Simulation summary

Within r2SCAN+rVV10, the ligand transfer F* + SiCl3(CH3) → Cl* + SiFCl2(CH3), which hands Cl to a top Zr atom (originally bonded to 6 F) on β-ZrF4(-111) (1.80 nm² cell) is found to have a r(Cl–Zr) for the newly formed bond, product of 2.33 Å.